| Formula | Symmetry | Case | Method | Remark | Isotropic ²⁷Al hyperfine coupling a [MHz] | Axial ²⁷Al hyperfine coupling b (A∥ = a + 2b) [MHz] |
|---|---|---|---|---|---|---|
| α-Al2O3 | R-3c | Cl on O's site next to interstitial H, charge +1, spin 1/2, about C1 symmetry, nucleus: Al with 5 O at 1.78 to 2.04 Å, 1 H at 1.83 Å and 1 Cl at 2.26 Å, 1.83 Å from the atom with the most spin | r2SCAN on HSE06 geometries | this charge is never the stable one; the isotropic part lacks core polarization | -25.3 | 5.34 |